Calculated properties

compound & space group & case & method & lattice parameter a [Å] & b-axis length [Å] & lattice parameter c [Å] & theoretical density [g cm⁻³] & mean NN distance [Å] & d_min(Cd–first shell) [Å] \\
\hline
Sr2CdO3 & Imm2 & +0.8% biaxial strain in the (001) plane & PBEsol & 3.584 & 14.84 & 3.535 & 5.927 & 2.376 & 2.374 \\